Calculated properties

According to rev-vdW-DF2, the band of the bend of OH bonded to Si (the lower in wavenumber of 2 such; one mode per cell) at the reacting site after the step O-HfI3* + H2S → O-HfI2(SH)* + HI (earlier: HfI4 binds at O-H and loses I as HI) on alpha-cristobalite SiO2 (101) surface carrying 4.9 × 10¹⁴ single silanols/cm² (A_cell = 1.6 nm²) (remark: such values missed their lab check in r2SCAN+rVV10; the product may have lower forms) has a harmonic wavenumber of 851 cm-1. At the rev-vdW-DF2 level, the band of the bend of GeH bonded to Ge and two Si (2 modes per cell) at the reacting site after the step SiHCl3(g) → SiCl3* + H* (at the two atoms of one dimer (bare Ge and bare Ge)) on clean Si(001)-2×1 (2.4 nm² cell) (remark: not checked against measurements; the product may have lower forms) shows an infrared intensity (per cell, field normal to the surface) of 0.3 km/mol. At the transition-state theory on RPBE//r²SCAN+rVV10 level, the reaction N-TaCl4* + H → N-TaCl3* + HCl (ligand's removal by a hydrogen atom; following N-H* + TaCl5 → N-TaCl4* + HCl; the grafted Ta is bonded to one N of the surface) on θ-phase TaN(0001) with one monolayer of NH occupying the lattice sites of the next N layer (lateral cell area of 0.89 nm²) (remark: not checked against measurements; its electronic state is in doubt) shows a log10 of the rate of crossing the barrier in s⁻¹ (from the gas at 1 Torr, per free site, 100 °C) of 2.8, a log10 of the rate of crossing the barrier in s⁻¹ (from the gas at 1 Torr, per free site, 200 °C) of 3.4, a log10 of the rate of crossing the barrier in s⁻¹ (from the gas at 1 Torr, per free site, 300 °C) of 3.7 and a log10 of the rate of crossing the barrier in s⁻¹ (from the gas at 1 Torr, per free site, 400 °C) of 4.0. According to r²SCAN+rVV10, a Si atom (in C5H16NSi2; bonded to N and 2 C, and to Co of the surface) of reacted SiMe3(NHSiMe3) (split into C5H16NSi2 (on Co) and CH3 (on Co)) on adsorbate-free Co(0001) (surface coverage 0.68 nm⁻²) (remark: other products may be lower) has a bond length Si-N of 1.81 Å, a shortest bond length Si-C of 1.88 Å, a longest bond length Si-C of 1.89 Å, a bond length Si-Co (to the surface) of 2.31 Å and a height above the adsorbate-free surface's top heavy atom of 2.2 Å. According to RPBE//rev-vdW-DF2, cyclo[C(O)CCH2CHCHCCHCH](ads) + O(ads) → cyclo[C(O)CCHCHCHCCHCH](ads) + OH(ads) on Rh(100) (remark: not checked against measurements) has a reaction energy (each species adsorbed separately) of -0.12 eV. At the harmonic transition-state theory on RPBE//rev-vdW-DF2 level, the reaction Zr(C2H5)F3* → ZrF3* + C2H5* on Al-terminated D023-ZrAl3(110) shows a log10 of the forward rate constant in s⁻¹ (200 °C) of 6.2, a log10 of the forward rate constant in s⁻¹ (300 °C) of 7.6, a log10 of the forward rate constant in s⁻¹ (400 °C) of 8.5 and a log10 of the backward rate constant in s⁻¹ (300 °C, per site at unit coverages) of 7.9. According to binary-encounter-Bethe (BEB) theory on G0W0 levels//ωB97X-D3(BJ), gaseous SnF4(NCMe) (name: (acetonitrile)tetrafluorotin) (remark: not checked against measurements) has an electron-impact ionization rate coefficient (Maxwellian electrons, kT = 2 eV) of 5.3e-17 m³/s, an electron-impact ionization rate coefficient (Maxwellian electrons, kT = 3 eV) of 8.3e-16 m³/s, an electron-impact ionization rate coefficient (Maxwellian electrons, kT = 5 eV) of 8.8e-15 m³/s and an electron-impact ionization rate coefficient (Maxwellian electrons, kT = 10 eV) of 6.5e-14 m³/s. At the RPBE//rev-vdW-DF2 level, the bond-breaking step that turns adsorbed SiH2I2 into adsorbed SiHI2 plus hydrogen adatom on Si/Ti-terminated Ti5Si3(0001) (remark: the program warned about an electronic state; an adsorbate has partly split; the barrier may be too low, as DFT didn't follow the whole path; it probably has a faster way to split) shows an activation barrier from the adsorbed reactant of 0.39 eV. According to detailed balance with unit sticking on rev-vdW-DF2, AlH(CH3)Cl on Al-terminated Ni2Al3(10-11) (remark: this method missed its lab check on binding energies) has a log10 of the desorption rate constant in s⁻¹ (200 °C) of -6.2, a log10 of the desorption rate constant in s⁻¹ (300 °C) of -2.1 and a log10 of the desorption rate constant in s⁻¹ (400 °C) of 0.8. According to r²SCAN+rVV10, the P21/c monoclinic phase of Hf0.5Zr0.5O2 with Er dopants at 6.25% of cation sites and charge-neutralizing O vacancies at 1.56% of sites (in-plane lattice fixed to the polar phase's (111) plane at 0% biaxial strain, most stable orientation of this phase, one Hf15Zr15Er2O63 special quasirandom structure) (remark: not checked against measurements; the monoclinic phase is strongly distorted) has an energy relative to the polar Pca21 film of 43.7 meV per formula unit. According to r²SCAN+rVV10, the band of the wag of CH2 bonded to C and Ga (mixed with the rock of CH3 bonded to C; 2 modes per cell) at the reacting site after the step O-H* + GaEt3 → O-GaEt2* + C2H6 on HfO2(-111) (monoclinic, hydroxylated, terminal OH 2.3/nm², bridging OH 2.3/nm²) (A_cell = 1.3 nm²) (remark: not checked against measurements; the product may have lower forms) has an infrared intensity (per cell, field normal to the surface) of 0.4 km/mol. According to HSE06 (relaxed in HSE06) + transition-state theory with r²SCAN prefactors, interstitial H in amorphous In-Hf oxide (In:Hf = 5:1) (155-atom sample no. 6) (remark: a learned potential made the glass; the activation energy is too high, to judge by measurements on In-Ga-Zn oxides) has an activation energy of the defect's diffusivity (charge +1, 100 to 400 °C) of 1.64 eV and a log10 of the diffusivity's Arrhenius prefactor in cm²/s (charge +1, 100 to 400 °C) of 0.2. According to HSE06, zinc-site technetium in zinc(II) oxide (ZnO) (charge +2, spin 1/2, about Cs symmetry, nucleus: O with 1 Tc at 1.90 Å and 3 Zn at 2.05 to 2.10 Å, 1.9 Å from the atom with the most spin, mean of 2 alike) (remark: the ground state is unsure) has an isotropic ¹⁷O hyperfine coupling a of 0.63 MHz, an axial ¹⁷O hyperfine coupling b (A∥ = a + 2b) of -4.38 MHz, a quadrupole coupling eQVzz/h of ¹⁷O of 4.30 MHz, a field-gradient asymmetry η of 0.42 and a net spin on the atom (in its Voronoi cell) of 0.012 electrons. According to r²SCAN+rVV10, a free-standing (101) film of 8 cation layers cut from polar orthorhombic (Pca21) Hf0.5Zr0.5O2 (polar axis c, Hf and Zr in alternate planes, with 1 HF taken up on each face per 37 Å² cell) (remark: not checked against measurements; the bare film is only metastable; it may have no barrier to the lower form; sensitive to the arrangement of H; only metastable) has a change in ionisation energy from the bare film (from the bulk band edge, mean of both faces) of 1.14 eV. At the r²SCAN level, vacancy-mediated migration of molybdenum in hexagonal niobium disilicide (NbSi2) (P6222, No. 180) (Nb-substitutional, in a pair with V_Nb, rich limits at Δμi = 0 or zero vacancy formation energy, whichever is reached first, without other compounds) (remark: this method missed its lab check; an upper bound; diffusion in real samples may be far faster) shows an activation energy of diffusion with equilibrium vacancies (Nb-rich) of 8.95 eV and an activation energy of diffusion with equilibrium vacancies (Si-rich) of 7.35 eV. According to r²SCAN+rVV10, the reaction SiH3* → SiH2* + H* (decomposition of an adsorbed fragment; the group's H moves to a surface P atom that is three or more bonds from its site, and its Si atom bonds to a surface In atom that is two bonds from its site) at two bonded surface atoms (In-SiH3 and P-H) on otherwise uncovered (110) surface of InP (lateral cell area of 1.47 nm²) has a Bader charge of the reacting In atom at the transition state of 0.86 e, a Bader charge of the reacting P atom at the transition state of -0.71 e, a Bader charge of the reacting Si atom at the transition state of 1.21 e and a Bader charge of the reacting H atom at the transition state of -0.12 e. According to PBEsol on HSE06 geometries, Cu on Ge's site in rutile GeO2 (P42/mnm) (charge +1, spin 2, about C2v symmetry) (remark: not a gapped ground state in this method) has a net spin on all the Cu atoms of 0.99 electrons, a net spin on all the Ge atoms of -0.03 electrons and a net spin on all the O atoms of 3.04 electrons. According to r²SCAN, C on B's site next to Si on B's site in BN (F-43m) (charge 0) has a Bader charge of B (mean over 2 atoms 2.8 Å from the defect's centre) of 2.20 e, a Bader charge of B (mean over 2 atoms 3.0 Å from the defect's centre) of 2.20 e, a Bader charge of N (one atom 3.1 Å from the defect's centre) of -2.18 e, a Bader charge of B (mean over 2 atoms 3.7 Å from the defect's centre) of 2.20 e, a Bader charge of B (one atom 4.0 Å from the defect's centre) of 2.21 e and a Bader charge of N (one atom 5.5 Å from the defect's centre) of -2.20 e. At the rev-vdW-DF2 level, the reaction SiH3OC(CH3)(CHC(CH3)(O))* → acac* + SiH3* on Pt(111) (acac: acetylacetonate) (remark: this method missed its lab check; a lower, chelated state may have been missed; the path may rise further; it probably has a faster way to split; only an estimate, as no saddle converged; further bonds break past the saddle) shows an activation barrier from the adsorbed reactant of 0.01 eV. At the CCSD(T)//ωB97X-D3(BJ) level, the gas-phase ion-pair formation e⁻ + RhCp(N2) → RhCp⁻ + N2⁺ + e⁻ (remark: not checked against measurements; some of this molecule's thresholds have a large triples correction; a ground state's spin is unsure) shows a thermochemical threshold energy at 0 K of 15.64 eV. At the r²SCAN on rescaled PBEsol geometries level, a freestanding 1.84-nm-thick (110)-oriented thin film of cubic nickel (Ni) (Fm-3m, No. 225) (15-atomic-layer-thick film) shows a largest atomic magnetic moment of 0.87 μB, a lowest atomic magnetic moment (negative if opposed to the largest) of 0.68 μB and a net sum of the atomic magnetic moments (per 15-atom cell) of 11.21 μB. According to HSE06 on r²SCAN geometries, an H atom (neighbours Zn at 1.60 Å (which has 3 O), Zn at 1.77 Å (4 O); nearest O at 2.74 and 2.78 Å) at interstitial H (charge -1; as H on metal; nearest metals Zn at 1.6 Å, Zn at 1.8 Å, In at 2.6 Å, Ga at 3.1 Å and Ga at 3.4 Å) in amorphous phase of In-Ga-Zn-O with 2:3:1 cation stoichiometry (remark: such values missed their lab check, which had only other elements; a learned potential made the glass; usually not the lowest form at this charge; includes a lasting rearrangement of the glass) has a quadrupole coupling C_Q of ²H of 0.055 MHz and a field-gradient asymmetry η of 0.69. According to r²SCAN, H diffusion along the coincidence interface of Mo(110) with TiN(001) (matched at 12:10 surface cells, rotated by 26.2°, TiN strained by -1.9% and -4.1%) (remark: this method missed its lab check; an idealized interface) has an energy of the substitutional H above the most stable state of H there of 1.43 eV and an energy of the interstitial H above the most stable state of H there of 0.00 eV. According to r²SCAN+rVV10, the reaction N-Si(SiCl3)Cl2* + NH2 → N-Si(SiCl3)Cl(NH2)* + Cl (ligand's substitution by a radical; following N-H* + Si2Cl6 → N-Si(SiCl3)Cl2* + HCl; the grafted Si is bonded to one NH of the surface; SiCl3 = trichlorosilyl) on NH2/NH-terminated β-Si3N4(0001) (6.0 and 6.0 nm⁻², respectively) (lateral cell size 1.50 nm²) (remark: not checked against measurements; a barrierless path may exist; a state is metallic, and so sensitive to the k-mesh) has a reverse barrier (from the adsorbed products) of 1.54 eV and an overall barrier (largest rise from any state to a later one, desorption included) of 1.46 eV. At the DD-RSH-CAM level, a platinum interstitial in cubic calcium fluoride (CaF2) (Fm-3m, No. 225) (remark: the guest may have taken a host atom's site) shows a distance from the Pt atom to its nearest neighbour, F (charge +4) of 1.88 Å and a distance from the Pt atom to its nearest neighbour, F (charge +3) of 1.91 Å. At the r²SCAN+rVV10 level, the reaction Si2H6(g) → SiH3* + SiH3* (dissociative adsorption; SiH3 goes to the Ga atom and SiH3 to the As atom) at the two atoms of one dimer (bare Ga and bare As) on α phase of the clean GaAs(001)-c(4×4) surface (central dimer of the block, 1.28 nm² surface cell) (remark: not checked against measurements) shows an adsorption energy before reaction (negative if bound) of -0.54 eV and a reaction energy (from the separated reactants to the product) of -0.90 eV. According to CCSD(T)//ωB97X-D3(BJ), the gas-phase dissociative ionization e⁻ + CuCp(OH2) → CuCp + H2O⁺ + 2 e⁻ (remark: not checked against measurements) has a thermochemical threshold energy at 0 K of 13.50 eV. According to HSE06, Y on C's site in C (Fd-3m) (net spin 0 μB at charge +1 and 1 μB at charge 0) (remark: the spin is unsure; may be a broken-symmetry spin state; such energies were too low in their lab check) has a vertical emission energy if radiative (electron capture at charge +1) of 4.04 eV, a vertical photoionization energy (electron release from charge 0) of 4.22 eV, a vertical emission energy if radiative (hole capture at charge 0) of 1.08 eV and a vertical photoionization energy (hole release from charge +1) of 1.25 eV. According to HSE06 on r²SCAN geometries, a Ga atom (bonded to 4 O at 1.84 to 1.89 Å) (the higher in coupling of 2 such) in amorphous oxide of In and Ga in the atomic ratio 1:2 (quenched, defect-free, sample ID 4) (remark: such values missed their lab check; a learned potential made the glass) has a quadrupole coupling C_Q of ⁷¹Ga of 23.6 MHz. At the ωB97X-D3(BJ) level, gaseous RuCpBr shows a dipole moment of 4.67 D. At the r²SCAN on HSE06 geometries level, zirconium-site titanium next to interstitial oxygen in monoclinic zirconium dioxide (charge +1, spin 1/2, about C1 symmetry, nucleus: O with 1 O at 1.35 Å and 3 Zr at 2.20 to 2.78 Å, part of the defect and with the most spin) (remark: in a test radical the isotropic part was over 25% off the all-electron value) shows an isotropic ¹⁷O hyperfine coupling a of -69.2 MHz and an axial ¹⁷O hyperfine coupling b (A∥ = a + 2b) of -92.6 MHz. According to vdW-DF2, W(NtBu)2(NMe2)2 adsorbed on bare Pd(111) (non-dissociative adsorption, θ = 0.61 nm⁻²) (remark: the same calculation in r2SCAN+rVV10 missed its lab check; may include a relaxation of the slab itself) has an adsorption energy (negative if bound) of -1.52 eV.